crystal  symmetry  system  functional  remark  work function φ [eV]  measured
CoAl  R-3m  (11-20) surface, 8.0 Å film  PBEsol  -  4.18  -
Pb  -  (0001) surface slab, about 15 Å thick  PBE  -  3.78  -
trigonal ordered Ta0.75Nb0.25S2  P-3m1  two-dimensional structure, 3 layers  r2SCAN+D3(BJ)  -  5.27  -
tetragonal RuNiAl2(110) slab  P4/mmm  12.6 Å film  PBEsol  -  4.87  -
trigonal TiSnSe(11-20) slab  P3m1  8.4 Å film  LDA  -  4.67  -
monoclinic ordered Ga0.4Al0.6(010) slab  C2/m  7.4 Å film  PBE  -  3.99  -
TiAl  -  (110) surface slab, about 8 Å thick ({100} on the underlying cubic axes), with Pt for the outermost Al  r²SCAN  doubtful  3.92  -
tetragonal WGeSi(100) slab  I4mm  8.1 Å film  r²SCAN  -  4.96  -
Ru  Fm-3m  (110) surface, 9.3 Å film  PBE  -  4.38  Ru (hcp, P63/mmc): work function = 4.8 eV (polycrystal)
Sn  Fm-3m  (111) surface, 16.4 Å film  PBE  -  4.08  Sn (phase not stated): work function = 4.42 eV (polycrystal, not well substantiated, contact potential difference)
orthorhombic TaVNbWO8(010) slab  Imm2  10.2 Å film  PBEsol  -  4.19  -
monoclinic Te11Se(001) slab  C2  17.7 Å film  LDA  -  4.98  -
orthorhombic MoGeSi(100) slab  Pmn21  3.4 Å film  LDA  -  4.56  -
hcp Al(10-10) slab  -  12.3 Å film  PBE  -  4.02  Al (fcc, Fm-3m): work function = 4.08 eV
trigonal LaGaTe3  P3m1  two-dimensional structure, 1 layer  r²SCAN  doubtful  4.73  -
orthorhombic W2MoSi6(001) slab  Fmmm  13.6 Å film  PBE  -  4.29  -
CoSi2  -  (110) surface slab, about 9 Å thick, with Ti for the outermost Si  PBE  -  4.31  -
TaTiC2  P4/mmm  (110) surface, 8.8 Å film  PBEsol  -  3.89  -
Ru2GeSi  P21  (001) surface, 9.7 Å film  LDA  -  4.84  -
tetragonal CoCu2(110) slab  I4/mmm  5.2 Å film  PBEsol  -  4.71  -
Ge4H  -  two-dimensional structure, with Cl for the outermost H  optB88-vdW  -  6.07  -
monoclinic HfTe3  P21/m  two-dimensional structure, 3 layers  PBE+D3(BJ)  -  4.65  -
monoclinic MoReS4  Pm  two-dimensional structure, 2 layers  LDA  -  4.66  -
trigonal Pd2AgSn2(11-20) slab  P3m1  6.7 Å film  r²SCAN  -  4.47  -
orthorhombic RhPtO4(010) slab  Cmmm  12.8 Å film  WC  -  6.76  -
SrLa  -  (11-20) surface slab, about 12 Å thick, with Na for the outermost Sr  PBE+D4  -  2.86  -
rhombohedral C3Si5(11-20) slab  R3m  4.8 Å film  WC  -  4.62  -
Bi3SbTe6  -  Mg substituting for Bi (site 2 of 3) in a sheet, 1 in 6  PBEsol  doubtful  5.15  -
CaAu2Cd  -  (110) surface slab, about 7 Å thick, with Mg for the outermost Ca  WC  -  4.27  -
RuCoSi2  P21  (100) surface, 9.2 Å film  r²SCAN  doubtful  4.45  -
trigonal Te  P3121  (10-11) surface, 14.8 Å film  revPBE  -  5.08  Te (P3121): work function = 4.7 eV (contact potential)
cubic NbIr3(111) slab  Pm-3m  6.8 Å film  PW91  -  4.76  -